First-principles data

Calculations on wurtzite Al₀.₇₅Sc₀.₂₅N with 4.17% Ca and 4.17% Zr on the cation sublattice (relaxed lattice parameters and positions (zero stress), one Al₃₂Sc₁₂Zr₂Ca₂N₄₈ SQS, no configurational averaging) with PBEsol (remark: the same calculation in r2SCAN+rVV10 missed its lab check) yield an optical permittivity perpendicular to c of 5.46 and an optical permittivity along c of 5.74.

Calculations on gaseous CoI3 (name: cobalt triiodide) with ωB97X-D3(BJ) yield a Hirshfeld charge on the Co atom of 0.20 e, a Hirshfeld charge on each I atom of -0.07 e, a Hirshfeld spin population on the Co atom of 2.73 and a Hirshfeld spin population on each I atom of 0.42.

Calculations on the β-Si₃N₄(0001) surface bearing 6.0 NH₂ and 6.0 NH per nm², with adsorbed HF (molecular adsorption, coverage 0.67 nm⁻²) with r²SCAN+rVV10 yield a deformation energy of the surface of 0.24 eV, a deformation energy of the adsorbate of 0.25 eV, an interaction energy of the deformed adsorbate and surface of -1.29 eV, a nonlocal dispersion term of the adsorption energy of -0.06 eV, a zero-point energy change on adsorption of 0.06 eV and a highest harmonic wavenumber of the adsorbate of 2173 cm-1.

Calculations on the reaction In(OCH3)* + 2 F* → In vacancy + InF2(OCH3)(g) at a top In atom (originally bonded to 3 O and 3 F) on In₂O₃(111) (bixbyite, Ia-3, fluorinated surface, 3.4 F/nm²) (1.78 nm² slab cell) with RPBE//r²SCAN+rVV10 (remark: not checked against measurements) yield a desorption energy of the etch product of 3.93 eV.

With r²SCAN, we obtain for the N_{O}–W_{Hf} complex in ordered Hf₀.₅Zr₀.₅O₂ [Pc, no. 7] (polar orthorhombic phase, Hf and Zr in alternate (001) planes, charge +1, at a 3-fold site of O, C1 symmetry, local vibrational mode: the only one, mainly a stretch of W-N) (remark: its lab check passed, but had no case like this) an isotope shift of the harmonic wavenumber (¹⁵N in place of ¹⁴N at the defect's N) of -29.1 cm-1.

With r²SCAN ΔSCF on HSE06 geometries, we obtain for an O atom (bonded to 2 Si at 1.61 Å with an angle of 158°; 3.4 Å from the defect's centre; 2.2 Å into the amorphous SiO2 from the interface) at interstitial H (charge +1; 4.5 Å into the amorphous SiO2 from the interface) in a stack of SiO₂ on the (001) surface of Si₀.₇₅Ge₀.₂₅ constrained in plane to the silicon lattice (remark: atoms' shifts narrowly missed their lab check; one small model of the interface; the alloy is an ordered stand-in) a core-level O 1s binding-energy shift (relative to the same atom without the defect) of 0.59 eV.

Calculations on Ga vacancy in freestanding monolayer GaTe with HSE06 (remark: such values missed their lab check) yield a transition level above valence band (-1/-2) of 2.63 eV, a transition level below conduction band (-1/-2) of -0.46 eV and a transition level relative to the vacuum level (-1/-2) of -3.09 eV.

Calculations on gaseous Ir(Me-amd)⁻ (doublet, rearranged, anion of: (N,N'-dimethylacetamidinato)iridium) with ωB97M-V//ωB97X-D3(BJ) yield an electronic energy of the quartet relative to the doublet of 0.15 eV.

With r²SCAN+rVV10, we obtain for the etch step CHF3(g) → CF2 (near the surface, with no covalent bond to it) + F (on 1 Hf) + H (on 1 O) (CHF3 breaking its C-F bond) on bare amorphous HfO2 (1.19 nm² cell) (remark: one patch of a glass that a learned potential made) a Bader charge of the reacting O atom at the transition state of -1.34 e, a Bader charge of the reacting Hf atom at the transition state of 2.75 e, a Bader charge of the reacting C atom at the transition state of 1.46 e and a Bader charge of the reacting F atom at the transition state of -0.68 e.

Calculations on the gas-phase oxidative addition Ru(cymene) + NH3 → RuH(cymene)(NH2) (cymene: p-cymene) with r²SCAN-D4//ωB97X-D3(BJ) (ωB97X-V for some structures) (remark: the same calculation in ωB97M-V missed its lab check on activation energies) yield an activation enthalpy at 298 K (from separated reactants, singlet path) of -11.1 kJ/mol.

With ωB97M-V//PBE0-D3(BJ), we obtain for the gas-phase reaction B(NEt2)3 → B(NHEt)(NEt2)2 + C2H4 (remark: not checked against measurements) an activation enthalpy at 298 K (one step) of 293.0 kJ/mol, a Gibbs energy of activation at 298 K and 1 bar (one step) of 292 kJ/mol, a Gibbs energy of activation at 500 K and 1 bar (one step) of 290 kJ/mol and a Gibbs energy of activation at 700 K and 1 bar (one step) of 287 kJ/mol.

With r²SCAN+rVV10+SOC, we obtain for S on Zr's site in free-standing monolayer 1T-ZrS2 (remark: an unsure charge correction; such values missed their lab check) a transition level above valence band (+2/0) of -0.17 eV, a transition level below conduction band (+2/0) of 1.67 eV and a transition level relative to the vacuum level (+2/0) of -6.93 eV.

With r²SCAN+rVV10//rev-vdW-DF2, we obtain for the elementary step 1,3-cyclohexadiene* → cyclo[CH₂CHCHCHCHCH]* + H* over Ni(111) (chd: 1,3-cyclohexadiene) (remark: not checked against measurements) a reaction energy (each species adsorbed separately) of -0.64 eV.

Calculations on a Zn atom (bonded to 4 O; 2.63 Å from the defect) at an O vacancy holding two H (charge 0; as two H on metals; the missing O was bonded to 3 In and 1 Zn; nearest metals In at 1.9 Å, In at 2.5 Å, In at 2.5 Å, Zn at 2.6 Å and In at 3.6 Å) in amorphous oxide with a metal composition of In:Ga:Zn = 5:1:3 with LAK on r²SCAN geometries (remark: such values missed their lab check; a learned potential made the glass) yield a quadrupole coupling C_Q of ⁶⁷Zn of 30.7 MHz.

Calculations on one Cr atom on free-standing monolayer h-BN with a 21.8° tilt boundary of pentagons and heptagons, with N-N bonds with r²SCAN+rVV10 (remark: this method missed its lab check) yield a binding energy (at its deepest site, against the free atom, positive if bound) of 1.75 eV, an energy relative to the free atom (at the transition state for passing through) of 0.80 eV, an energy relative to bulk Cr (at its deepest site) of 2.00 eV, an energy relative to bulk Cr (at the transition state for passing through) of 4.55 eV, an energy relative to an adatom on the pristine sheet (at its deepest site) of -1.49 eV and an energy relative to an adatom on the pristine sheet (at the transition state for passing through) of 1.06 eV.

Calculations on the (110) surface of VAl3 [I4/mmm] (outer planes as cut: Al2/AlV/Al2/AlV at depths of 0.0/1.3/2.7/4.0 Å, axes: 3.8 × 3.8 × 8.3 Å) with RPBE//rev-vdW-DF2 (remark: not checked against measurements) yield a surface energy (at mid-range chemical potentials) of 1.24 J/m2.

Calculations on the reaction C6H11O* + H2O → C6H12O + OH* at a full inhibitor layer of 3-hexyne (bound by hexyne + H* → C6H11*; 2.8 per nm²) on Cu₂O(100) with 5.6×10¹⁴ cm⁻² bridging OH (copper native oxide model) (1.43 nm² supercell, gas pressure 10 Pa) with transition-state theory on HSE06-D3(BJ)//r²SCAN+rVV10 (remark: r2SCAN+rVV10 missed its lab check on layers' densities and losses; the reference surface relaxed to a lower form) yield a log10 of the reverse rate constant in s⁻¹ (250 °C) of 11.7 and a log10 of the reaction probability per collision (250 °C) of -8.8.

With rev-vdW-DF2, we obtain for a HCN surface species on C54-TiSi₂(131) with Si and Ti in the outermost layer (axis lengths a < b < c) (remark: this method missed its lab check; the surface itself rearranges) an adsorption energy (negative if bound) of -2.09 eV and a formation energy (against CH4(g), NH3(g) and H2(g)) of 1.12 eV.

Calculations on the Ga_{Si} defect in quartz (silica) [P3₂21, no. 154] (most favourable atomic arrangement for each defect charge) with DD-r²SCAN (remark: not checked against measurements) yield a relaxation volume (charge 0) of 9.8 Å³.

Calculations on CH₃F* on the Si-terminated RhSi(011) surface (MnP structure type, axes b < a < c) with rev-vdW-DF2 yield a longest C-H bond length within the adsorbate of 1.10 Å and a C-F bond length within the adsorbate of 1.43 Å.

Calculations on an O atom (neighbours Ga at 1.80 Å (which has 4 O), Zn at 1.92 Å (4 O), Zn at 1.94 Å (2 O); 2.68 Å from the defect) at an O vacancy (charge 0; the missing O was bonded to 1 Ga and 2 Zn; nearest metals Zn at 1.4 Å, Zn at 1.6 Å, Ga at 1.6 Å, Zn at 3.5 Å and Ga at 3.6 Å) in amorphous InGaZnO4 of low density (5.24 g/cm³) with r²SCAN with a full core hole (remark: such values missed their lab check; a learned potential made the glass) yield a shift of the onset of the O K-edge absorption (relative to the same atom without the defect) of -0.13 eV and a shift of the centroid of the O K-edge absorption (relative to the same atom without the defect) of 0.10 eV.

Calculations on gaseous BClBr⁻ (singlet, anion of: bromochloroboron) with ωB97X-D3(BJ) yield a zero-point energy of 0.072 eV.

With CCSD(T)//ωB97X-D3(BJ), we obtain for the gas-phase dissociative electron attachment e⁻ + dmbd → CH3CCH2⁻ + CH3CCH2 (parent molecule: 2,3-dimethyl-1,3-butadiene) (remark: not checked against measurements) a thermochemical threshold energy at 0 K of 4.01 eV.

Calculations on a full inhibitor layer of N,N-dimethylaniline (bound by PhNMe2 → PhNMe2*) on a-Al₂O₃ (7.2 OH/nm²) (1.11 nm² periodic slab, molecular surface concentration 0.9 nm⁻²) with transition-state theory on optB88-vdW//r²SCAN+rVV10 (remark: r2SCAN+rVV10 missed its lab check on layers' densities and losses; another form might fill its gaps; one patch of a glass that a learned potential made; the slab has a lower form; this layer may not form) yield a log10 of the rate constant of molecular desorption in s⁻¹ (150 °C) of 2.6, a log10 of the rate constant of molecular desorption in s⁻¹ (250 °C) of 5.9, a log10 of the rate constant of molecular desorption in s⁻¹ (350 °C) of 8.0 and a log10 of the rate constant of molecular desorption in s⁻¹ (450 °C) of 9.5.

Calculations on N on S's site beside a vacancy of S across the layer in free-standing monolayer 2H-MoS2 with dielectric-dependent range-separated hybrid r²SCAN yield a most stable charge with Fermi level in mid gap of 0.00 e, a highest stable charge of 1 e and a lowest stable charge of -1 e.

With HSE06 on r²SCAN geometries, we obtain for an O atom (bonded to 1 In, 1 Ga and 2 Zn; to 1 In, 1 Ga and 1 Zn without the defect; 3.74 Å from the defect) at an O vacancy holding two H (charge 0; as two H on metals; the missing O was bonded to 2 In and 2 Zn; nearest metals Zn at 2.1 Å, Zn at 2.2 Å, In at 2.2 Å, In at 2.5 Å and Zn at 3.5 Å) in amorphous oxide with a metal composition of In:Ga:Zn = 1:1:2 (remark: such values missed their lab check; a learned potential made the glass; the sign means little, as η is near 1) a quadrupole coupling C_Q of ¹⁷O of 2.86 MHz.

With rev-vdW-DF2 with HSE06 band edges, we obtain for the La_{Mg} defect in ordered Mg₀.₁₂₅Zn₀.₈₇₅Se [F4̄3m, no. 216] (ordered compound, μ_i set to the pure elements) (remark: not checked against measurements) a formation energy with Fermi level in mid gap of -0.16 eV and a most stable charge with Fermi level in mid gap of 1 e.

With r²SCAN on r²SCAN+rVV10 geometries, we obtain for a surface Zn atom (bonded to 4 O, and to O of the adsorbate; 1.1 Å below the adsorbate-free surface's top heavy atom) beside the adsorbed product of the step OH* + CF3COOH → O2CCF3* + H2O on hydroxyl-covered wurtzite-type ZnO(0001) bearing 5.6 bridge-bonded OH groups per square nanometer (at a coverage of 0.92/nm²) (remark: the slab has an unscreened polarization field; the product may have lower forms) a Bader charge of Zn (ground state) of 1.34 e and a Bader charge of Zn (with the core hole, counting its charge) of 1.92 e.

Calculations on atomic O adsorbed on TiN(111), with a full layer of F in the places of the next N (surface coverage 1.08 /nm²) with rev-vdW-DF2 (remark: not checked against measurements; an idealized termination; a bond of the surface opens) yield an adsorption energy (negative if bound) of -5.99 eV and an adsorption energy (against half a free O2 molecule) of -2.90 eV.

Calculations on loss of Br⁻ from gaseous CBr₂I⁻ to give CBrI with ωB97M-V//ωB97X-D3(BJ) (remark: not checked against measurements) yield a dissociation energy at 0 K of 1.44 eV.

Calculations on an ordered monolayer of the thiol C4H10S (R-SH → RS* + H*, R = butyl, H* on a surface anion) on bare rutile SnO2(110) with rev-vdW-DF2 (remark: not checked against measurements; sensitive to the slab's thickness; a small difference, which magnifies errors; at one density or more, the slab's gap closes, so charge may pass between its sides) yield a reaction energy per added molecule (on going from 3.11 to 4.66 per nm², negative if favourable) of -0.6 eV.

Calculations on H2O adsorbed on a full inhibitor layer of ethanol (bound by EtOH + OH* → C2H5O* + H2O; 4.1 per nm²) on a-TiO₂ (4.1 OH/nm²) (in-plane cell area 1.46 nm²) with transition-state theory on ωB97M-V//r²SCAN+rVV10 (remark: r2SCAN+rVV10 missed its lab check on layers' densities and losses; one patch of a glass that a learned potential made) yield a Arrhenius activation energy of molecular desorption (250 °C) of 0.74 eV, a log10 of the rate constant of molecular desorption in s⁻¹ (150 °C) of 7.9, a log10 of the rate constant of molecular desorption in s⁻¹ (250 °C) of 9.6, a log10 of the rate constant of molecular desorption in s⁻¹ (350 °C) of 10.7 and a log10 of the rate constant of molecular desorption in s⁻¹ (450 °C) of 11.5.